Computed values

Within HSE06 hybrid DFT, an N vacancy near the SiO2/Si3N4 interface (d = 3.6 Å from interface 2 into a-Si3N4, local coordination 3 × Si) (remark: one site in one model; the glass itself may hold the carrier; this method missed its lab check) is found to have an optical (vertical) transition level ε_opt(-2→-1) with respect to the valence band maximum of amorphous Si3N4 of 2.63 eV, a relaxation energy after the vertical transition from charge -2 to -1 of 1.16 eV and a mass-weighted displacement ΔQ between charge states -1 and -2 of 2.9 amu^½ Å.